DFT results

Calculations on C10H10CdCl2N2 [#14] with r2SCAN+rVV10 shifted to the HSE06 gap yield a refractive index at long wavelengths of 1.76, an electronic permittivity of 3.08, a refractive index at 589 nm of 1.79, a birefringence at long wavelengths of 0.253, a birefringence at 589 nm of 0.277 and a Abbe number of 31.

With r2SCAN shifted to the HSE06 gap, we obtain for K2Na2OsO6 [C2/m] a refractive index at long wavelengths of 2.12, an electronic permittivity of 4.50, a refractive index at 589 nm of 2.33, a birefringence at long wavelengths of 0.053, a birefringence at 589 nm of 0.093 and an onset of direct absorption at 1 per μm of 2.81 eV.

Calculations on RbAgGa2Cl8 [P-3] with r2SCAN+rVV10 shifted to the HSE06 gap yield a refractive index at long wavelengths of 1.74, an electronic permittivity of 3.02, a refractive index at 589 nm of 1.76, a birefringence at long wavelengths of 0.006, a birefringence at 589 nm of 0.007 and a Abbe number of 41.

With r2SCAN+rVV10 shifted to the HSE06 gap, we obtain for LiAlS3O6Cl4 [#62] a refractive index at long wavelengths of 1.69, an electronic permittivity of 2.85, a refractive index at 589 nm of 1.72, a birefringence at long wavelengths of 0.150, a birefringence at 589 nm of 0.158 and a Abbe number of 25.

Calculations on Sr2Hf3O8 [#12] with r2SCAN shifted to the HSE06 gap yield a refractive index at long wavelengths of 1.86, an electronic permittivity of 3.48, a refractive index at 589 nm of 1.89, a birefringence at long wavelengths of 0.073, a birefringence at 589 nm of 0.079 and a Abbe number of 47.

Calculations on Tl3ThF7 [#8] with r2SCAN shifted to the HSE06 gap yield a refractive index at long wavelengths of 1.73, an electronic permittivity of 2.99, a refractive index at 589 nm of 1.76, a birefringence at long wavelengths of 0.042, a birefringence at 589 nm of 0.050 and a Abbe number of 32.

With r2SCAN+U shifted to the HSE06 gap, we obtain for Mg14CoAlO16 [#47] a refractive index at long wavelengths of 1.75, an electronic permittivity of 3.06, a refractive index at 589 nm of 1.77, a birefringence at long wavelengths of 0.009, a birefringence at 589 nm of 0.011 and an onset of direct absorption at 1 per μm of 5.29 eV.

With r2SCAN shifted to the HSE06 gap, we obtain for NaLiAl4Si2O10(OH)2 [C2] a refractive index at long wavelengths of 1.59, an electronic permittivity of 2.53, a refractive index at 589 nm of 1.60, a birefringence at long wavelengths of 0.003, a birefringence at 589 nm of 0.004 and a Abbe number of 83. In experiments on NaLiAl4Si2O10(OH)2 (ephesite), the refractive index is 1.624 (at 589 nm, middle principal value).

With r2SCAN+rVV10 shifted to the HSE06 gap, we obtain for (H3O)Br·2H2O [P1] a refractive index at long wavelengths of 1.57, an electronic permittivity of 2.45, a refractive index at 589 nm of 1.58, a birefringence at long wavelengths of 0.051, a birefringence at 589 nm of 0.053 and a Abbe number of 46.

Calculations on C11H9FN2O5 [#2] with r2SCAN+rVV10 shifted to the HSE06 gap yield a refractive index at long wavelengths of 1.76, an electronic permittivity of 3.09, a refractive index at 589 nm of 1.81, a birefringence at long wavelengths of 0.543, a birefringence at 589 nm of 0.625 and a Abbe number of 17.

Calculations on Ba3Ca3Cr2N8 [P212121] with r2SCAN shifted to the HSE06 gap yield a refractive index at long wavelengths of 2.46, an electronic permittivity of 6.07, a refractive index at 589 nm of 2.69, a birefringence at long wavelengths of 0.016, a birefringence at 589 nm of 0.023 and an onset of direct absorption at 1 per μm of 2.69 eV.

Calculations on C14H10N4S2 [#14] with r2SCAN+rVV10 shifted to the HSE06 gap yield a refractive index at long wavelengths of 2.00, an electronic permittivity of 4.01, a refractive index at 589 nm of 2.19, a birefringence at long wavelengths of 0.643, a birefringence at 589 nm of 0.943 and a Abbe number of 4.5.

With r2SCAN shifted to the HSE06 gap, we obtain for ScGaAl2O6 [#15] a refractive index at long wavelengths of 1.80, an electronic permittivity of 3.25, a refractive index at 589 nm of 1.83, a birefringence at long wavelengths of 0.046, a birefringence at 589 nm of 0.048 and a Abbe number of 52.

With r2SCAN+rVV10 shifted to the HSE06 gap, we obtain for Sr3PbCl8 [#139] a refractive index at long wavelengths of 1.80, an electronic permittivity of 3.25, a refractive index at 589 nm of 1.84, a birefringence at long wavelengths of 0.001, a birefringence at 589 nm of 0.001 and a Abbe number of 34.

Calculations on SrZnPH [#129] with r2SCAN shifted to the HSE06 gap yield a refractive index at long wavelengths of 2.69, an electronic permittivity of 7.25, a refractive index at 589 nm of 2.93, a birefringence at long wavelengths of 0.095, a birefringence at 589 nm of 0.115 and an onset of direct absorption at 1 per μm of 2.89 eV.

Calculations on Ba3MnU2S9 [#164] with r2SCAN+rVV10 shifted to the HSE06 gap yield a refractive index at long wavelengths of 2.76, an electronic permittivity of 7.61, a refractive index at 589 nm of 3.94, a birefringence at long wavelengths of 0.022, a birefringence at 589 nm of 0.583 and an onset of direct absorption at 1 per μm of 1.88 eV.

With r2SCAN+U+rVV10 shifted to the HSE06 gap, we obtain for Fe2O(CO3)2 [C2/c] a refractive index at long wavelengths of 1.80, an electronic permittivity of 3.25, a refractive index at 589 nm of 1.86, a birefringence at long wavelengths of 0.081, a birefringence at 589 nm of 0.113 and a Abbe number of 20.

Calculations on CdFe2I6Cl2 [#147] with r2SCAN+U+rVV10 shifted to the HSE06 gap yield a refractive index at long wavelengths of 2.16, an electronic permittivity of 4.68, a refractive index at 589 nm of 2.53, a birefringence at long wavelengths of 0.130, a birefringence at 589 nm of 0.308 and an onset of direct absorption at 1 per μm of 2.28 eV.

With r2SCAN+U shifted to the HSE06 gap, we obtain for BaNi(CO3)2 [R-3m] a refractive index at long wavelengths of 1.71, an electronic permittivity of 2.93, a refractive index at 589 nm of 1.73, a birefringence at long wavelengths of 0.190, a birefringence at 589 nm of 0.202 and a Abbe number of 55.

Calculations on Rb2CaPuO6 [#225] with r2SCAN shifted to the HSE06 gap yield a refractive index at long wavelengths of 2.05, an electronic permittivity of 4.22, a refractive index at 589 nm of 2.17, an onset of direct absorption at 1 per μm of 3.48 eV, a computed onset above band gap of 1.05 eV and an onset of direct absorption at 10 per μm of 3.52 eV.

With r2SCAN+rVV10 shifted to the HSE06 gap, we obtain for RbScPuCl6 [#163] a refractive index at long wavelengths of 2.16, an electronic permittivity of 4.68, a birefringence at long wavelengths of 0.637, a birefringence at 589 nm of 1.585, an onset of direct absorption at 1 per μm of 1.10 eV and a computed onset above band gap of 0.02 eV.

With r2SCAN+rVV10 shifted to the HSE06 gap, we obtain for C2H6TeSBr4 [#2] a refractive index at long wavelengths of 2.25, an electronic permittivity of 5.06, a refractive index at 589 nm of 2.49, a birefringence at long wavelengths of 0.081, a birefringence at 589 nm of 0.127 and an onset of direct absorption at 1 per μm of 2.67 eV.

With r2SCAN shifted to the HSE06 gap, we obtain for Rb3Na(CO3)2 [#164] a refractive index at long wavelengths of 1.54, an electronic permittivity of 2.37, a refractive index at 589 nm of 1.55, a birefringence at long wavelengths of 0.102, a birefringence at 589 nm of 0.108 and a Abbe number of 66.

With r2SCAN shifted to the HSE06 gap, we obtain for CsMg3ZnP3 [#25] a refractive index at long wavelengths of 2.60, an electronic permittivity of 6.77, a refractive index at 589 nm of 2.92, a birefringence at long wavelengths of 0.076, a birefringence at 589 nm of 0.138 and an onset of direct absorption at 1 per μm of 2.17 eV.